{"formula": "W4S3Se4Te", "sg": "Cm", "case": "ε = +1.6% along [010], all other strain components zero", "xc": "r2SCAN+D3(BJ)", "conduction-band effective mass [m_0]": 0.43}
{"formula": "ZnAl2Se4", "sg": "I-4", "case": "-3% uniaxial strain along [001], other dimensions held", "xc": "LDA", "conduction-band effective mass [m_0]": 0.17}
{"formula": "AlB5N3As3", "sg": "C2", "xc": "PBE+D3(BJ)", "conduction-band effective mass [m_0]": 0.54}
{"formula": "K5NaTe3", "sg": "P-62m", "xc": "PBEsol", "conduction-band effective mass [m_0]": 0.24}